DFT results

Q: What does r2SCAN give for TaNi<sub>4</sub>B<sub>2</sub> (#65)?
A: The reflectance at 450 nm is 56 %, the reflectance at 550 nm is 62 %, the reflectance at 633 nm is 64 % and the reflectance at 650 nm is 64 %.